Co impurity in a Σ7 [-111](321) symmetric tilt boundary of FCC Ir, 1.21 solutes per nm² of boundary by DFT-PBEsol (remark: the same calculation in r2SCAN missed its lab check) -> most negative segregation energy among the sites, from the most stable site in bulk Ir (negative = attractive) -0.03 eV
SiO2 (amorphous, OH coverage 4.1 nm⁻²), reaction (O)2Ta(NMe2)3* + H2O → (O)2Ta(NMe2)2(OH)* + HNMe2 (co-reactant's ligand exchange; following O-H* + Ta(NMe2)5 → O-Ta(NMe2)4* + HNMe2 and then O-H* + O-Ta(NMe2)4* → (O)2Ta(NMe2)3* + HNMe2; the grafted Ta is bonded to two O of the surface), 1.45 nm² supercell by r2SCAN+rVV10 (remark: one patch of a glass that a learned potential made) -> E_HOMO − E_vac of the slab before the reaction step -5.45 eV, E_LUMO of the slab vs. vacuum (before the step) -1.56 eV, change in outward electric dipole moment per cell on forming the activated complex from the unreacted surface -0.11 e Å
Si, complex formed by a Si interstitial and a substitutional Au atom, total magnetic moment 0 μB for q = +1 and 1 μB for q = 0 by DD-r2SCAN (remark: it has rearranged away from the named sites; one charge is never the lowest (negative U); one vibration describes it poorly; from an extrapolated curve; such barriers missed their lab check, and real ones can be far lower) -> classical e⁻ capture barrier (CCD curve crossing, q_initial = +1) 0.02 eV, electron capture barrier from Marcus theory (initial charge state +1) 0.00 eV
clean (-111) facet of m-HfO2, band of the rock of CH3 bonded to Si (the highest in wavenumber of 3 such; 2 modes per cell) at the reacting site after the step SiMe2(NMe2)2 → SiMe2(NMe2)* + NMe2*, cell area 1.3 nm² by rev-vdW-DF2 (remark: not checked against measurements; the product may have lower forms) -> absolute IR intensity A per cell (E-field perpendicular to the surface) 1.0 km/mol
wurtzite Al0.67Sc0.33N(0001) capacitor with short-circuited Pt(111) electrodes, 8 cation monolayers, zigzag cation ordering, fcc Pt electrodes strained to the film's in-plane lattice, abrupt single-domain, electrode metal of the first plane at the top interface swapped for W, P pointing from the bottom interface toward the top one by r2SCAN+rVV10 (remark: not checked against measurements; an electrode reconstructed) -> normal component of the zero-field polarization for the geometry of the film's central layers, measured from the centrosymmetric layered hexagonal structure 104.8 μC/cm2, mid-film electric displacement 104.0 μC/cm2, out-of-plane strain ε33 at the film's midplane (reference: bulk at the same in-plane lattice) -0.2 %
wurtzite GaN (P63mc), Mn on Ga's site next to interstitial Li, charge +1, spin 2, about C1 symmetry, nucleus: Ga with 4 N at 1.94 to 1.96 Å, 3.14 Å from the atom with the most spin by DD-PBE0 on HSE06 geometries -> e²qQ/h for ⁶⁹Ga 7.03 MHz, Voronoi spin population of the atom 0.009 electrons
beta-Ga2O3 (C2/m), Tc at the Ga position, charge +3, spin 1/2, on the Ga site with 4 O at a mean 1.84 Å, about Cs symmetry, nucleus: O with 1 Tc at 1.76 Å and 2 Ga at 1.97 to 2.23 Å, 1.76 Å from the atom with the most spin, mean of 2 alike by PBEsol on HSE06 geometries -> isotropic ¹⁷O hyperfine constant A_iso -0.53 MHz, anisotropic ¹⁷O hyperfine coupling constant b (A∥ = a + 2b) -13.6 MHz, ¹⁷O quadrupolar coupling constant CQ -3.05 MHz, Voronoi spin population of the atom 0.076 electrons
gallium arsenide GaAs, complex formed by Zn at the Ga position and Si at the As position, charge -1, spin 1/2, about C3v symmetry, nucleus: Ga with 4 As at 2.45 to 2.46 Å, 6.18 Å from the atom with the most spin, mean of 3 alike by PBEsol on HSE06 geometries -> Voronoi spin population of the atom 0.015 electrons
4H-SiC (P63mc), Cl on C's site next to Si on C's site, 4H polytype, charge +2, spin 1/2, on the hexagonal site of C and the quasi-cubic site of C, about Cs symmetry, nucleus: Si with 4 C at 1.88 to 1.89 Å and 1 Si at 2.64 Å, 2.64 Å from the atom with the most spin, mean of 2 alike by hybrid DFT (HSE06) (remark: the isotropic part lacks core polarization) -> isotropic hyperfine interaction with the ²⁹Si nucleus -31.3 MHz, b(²⁹Si) (A∥ = a + 2b) -0.75 MHz
Re_2 on clean TaC(100), most stable horizontal arrangement by r2SCAN+rVV10 -> minimum Re–Re distance within the cluster 2.36 angstrom, minimum distance to surface C atoms 1.92 angstrom, Bader net charge on the supported cluster (positive = electron-deficient) -0.32 e, net Hirshfeld spin moment of the cluster 1.4 μ_B, cluster/support interaction energy with the isolated cluster kept at its adsorbed geometry (positive for attraction) 8.26 eV
nitrogen substituting for oxygen near the interface of amorphous Al2O3 on amorphous InGa3Zn2O8, layer: amorphous InGa3Zn2O8, distance from interface 1: 1.1 Å, bonded atoms: 2 Ga + 1 In by hybrid DFT (HSE06) (remark: one site in one model; includes a wider rearrangement of the stack; not converged with the cell's size; an unsure charge correction; its depth differs with its charge; this method missed its lab check; includes rebonding) -> vertical CTL (+5 → +4) referenced to the VBM of a-InGa3Zn2O8 3.22 eV, Franck-Condon relaxation energy in charge state +4 after the vertical transition from +5 1.87 eV, offset ΔQ of the potential energy minima in the configuration coordinate diagram, +5/+4 6.7 amu^½ Å
rutile SnO2 (P42/mnm), Zn on Sn's site, charge +2, spin 2, about C2v symmetry, nucleus: Sn with 6 O at 2.04 to 2.07 Å, 4.71 Å from the atom with the most spin, mean of 2 alike by hybrid DFT (HSE06) (remark: a lower, rearranged state exists) -> Voronoi spin population of the atom -0.001 electrons, l = 0 projected spin population in the atom's PAW sphere -0.001 electrons, p-orbital spin population in the atom's PAW sphere -0.001 electrons
c-BN, vanadium at the B position, q = +2 by DFT (r2SCAN) (remark: such values missed their lab check, which had only other elements) -> initial-state contribution to the B 1s XPS binding-energy shift from the pristine crystal, averaged over 11 atoms 2.6 Å from the defect centre 1.59 eV
reaction hfac* → CF2C(O)CHC(CF3)O* + F* on Al/Cu-terminated η2-CuAl(001) (axes b < c < a), hfac: hexafluoroacetylacetonate by rev-vdW-DF2 (remark: this method missed its lab check) -> activation energy (Ea) relative to the adsorbed reactant state 0.01 eV
Ru (P63/mmc), ordered alloy with Y on 1 of 16 Ru sites, neutral Ru15Y cell of symmetry P-6m2, in tension along [0001], other stresses relaxed by DFT (r2SCAN) (remark: run without spin, though a magnetic state lies lower at the highest stress) -> lateral strain normal to both the tensile axis and [2-1-10] at 1% elongation -0.2 %, lateral strain normal to both the tensile axis and [2-1-10] at 2.5% elongation -0.6 %, lateral strain normal to both the tensile axis and [2-1-10] at 5% elongation -1.1 %, lateral strain normal to both the tensile axis and [2-1-10] at 7.5% elongation -1.5 %, lateral strain normal to both the tensile axis and [2-1-10] at 10% elongation -2.0 %, lateral strain normal to both the tensile axis and [2-1-10] at 12.5% elongation -2.4 %
amorphous In-Zn-O with In:Zn = 2:1, O atom (of a hydroxyl; neighbours In at 2.07 Å (which has 5 O), In at 2.15 Å (6 O); H at 0.989 Å; 0.99 Å from the defect) at interstitial H (charge +1; as a hydroxyl; nearest metals Zn at 2.4 Å, In at 2.6 Å, In at 2.7 Å, In at 2.7 Å and Zn at 3.0 Å), 1 eV broadening applied, energy calibrant: measured ZnO peak by r2SCAN with half a core hole (remark: such values missed their lab check; a learned potential made the glass; includes a lasting rearrangement of the glass) -> E_onset (O K-edge, σ = 0.25 Mb) 533.63 eV, O K-edge XAS centroid (528–548 eV) 539.87 eV, O K-edge NEXAFS peak position (1st of 2) 535.4 eV, energy position of oxygen K-edge XANES peak 2 of 2 539.6 eV